Simulation summary

MgBe3Ge4P8 (C2, #5) (-1.5% biaxial strain in the (001) plane) was studied in PBEsol, where its volume equals 18.0 Å³/atom. Hf2IrSi2 (C2/m, #12) was studied in PBEsol, where its volume equals 16.2 Å³/atom. CuAlF4 (P-43m) (at 4 GPa) was studied in GW (G0W0 from LDA), where its calculated smallest direct gap equals 4.202 eV. Mo3Se4Te2 (P3m1) (at 3 GPa) was studied in r2SCANh, where its calculated smallest direct gap equals 1.380 eV. Sn3Cd3Se2Te4 (Cm, #8) was studied in rev-vdW-DF2, where its volume equals 28.5 Å³/atom. Li7Au2 (P-31m, #162) was studied in HSE12s, where its density of states within about 0.2 eV of the Fermi level equals 0.292 states/eV per atom. Ti2Ni3 (Cmcm, #63) was studied in MACE-MPA-0 (machine-learned potential), where its bulk modulus equals 128 GPa. Within LAK, PbFBr (Cmcm, #63) (started as P21/m) (remark: doubtful: it includes the strain energy of another functional's geometry) is found to have a formation energy of -2.07 eV/atom. ordered SnTe0.25S1.75 (P3m1, #156) (+3% biaxial strain in the (0001) plane) was studied in r2SCAN+D3(BJ), where its lattice constant a equals 7.653 Å, its lattice constant c equals 5.969 Å, its density equals 4.535 g/cm³, its mean distance to the nearest neighbour equals 2.629 Å, its shortest distance from Te to its first shell of neighbours equals 2.877 Å and its longest distance from Te to its first shell of neighbours equals 2.877 Å. Within PET-OMat-S (machine-learned potential), Cr2PtPdNi2 (P4/mmm, #123) (remark: not the ground state; without LO-TO splitting) is found to have a highest zone-center phonon frequency of 299 cm-1. Within r2SCAN, ScCu2Zn (P4/mmm) is found to have an elastic Debye temperature of 343.2 K. Within PET-OMat-S (machine-learned potential), ZnAu (P4/mmm, #123) (on the lattice of TaAu) is found to have a shear modulus (Hill average) of 6.78 GPa, a Young's modulus (Hill average) of 19.74 GPa, an elastic constant C11 of 95.10 GPa, an elastic constant C12 of 60.81 GPa, an elastic constant C13 of 64.24 GPa and an elastic constant C33 of 83.26 GPa. Within PET-OMat-S (machine-learned potential), Nb3Ge2 (P4/mbm, #127) (remark: without LO-TO splitting) is found to have a highest zone-center phonon frequency of 276 cm-1. Within DD-r2SCANH, HgZnO2 (R-3m) (-2.4% biaxial strain in the (10-10) plane, other dimensions held) is found to have a calculated band gap of 2.84 eV. Within ωB97X, C28H26N4S4 (P-1, #2) is found to have a calculated band gap of 4.63 eV. Within r2SCAN, Ti3Ag3Au (Cmmm, #65) (remark: doubtful: it includes the strain energy of another functional's geometry) is found to have an energy relative to the Cmcm order with 56% unlike pairs of -6.330 meV/atom.